{"formula": "Ag2Cl6Hf", "sg": "R-3", "xc": "PBEsol", "static dielectric constant κ": 11}
{"formula": "BaSrGeTe5", "sg": "P1", "xc": "PBEsol", "heat of formation [eV per atom]": -0.8}
{"formula": "NaHSe", "sg": "R3m", "xc": "optPBE-vdW", "volume per atom [Å^3/atom]": 20}
{"formula": "Ge4RuP4", "sg": "P1", "case": "-1.5% biaxial strain in the (001) plane", "xc": "PET-MAD-S 1.6 (machine-learned potential)", "elastic strain energy [meV atom⁻¹]": 4.992, "average in-plane stress (tensile positive) [GPa]": -2.971}